According to RPBE, Mn substituting for Ru at the Σ3 (112)[1-10] symmetric tilt grain boundary in CsCl-type RuAl (1.15 solute atoms per nm²) (remark: not checked against measurements) has a segregation energy at the most favourable site relative to the corresponding bulk RuAl site, negative if bound of -0.27 eV.